{"formula": "extra H atom at an interstitial site near the amorphous ZrO2/amorphous Al2O3 interface", "case": "5.8 Å into the amorphous ZrO2 from interface 2, bonded to 1 O at charge +1, bonded to 2 Zr at charge -1", "xc": "r2SCAN", "remark": "one site in one model; a metastable level in HSE06; the glass itself may hold the carrier; the H stays a proton, with its electrons on the stack's own atoms; the same calculation in HSE06 missed its lab check", "thermodynamic charge-state transition energy (+1/0) measured from the valence band top of amorphous ZrO2 [eV]": 3.78}
{"formula": "extra H atom at an interstitial site near the amorphous ZrO2/amorphous SiO2 interface", "case": "4.6 Å into the amorphous ZrO2 from interface 1, bonded to 1 O at charge +1, bonded to 3 Zr at charge -1", "xc": "r2SCAN", "remark": "one site in one model; the glass itself may hold the carrier; its depth differs with its charge; the same calculation in HSE06 missed its lab check", "thermodynamic charge-state transition energy (+1/-1) measured from the valence band top of amorphous ZrO2 [eV]": 3.18}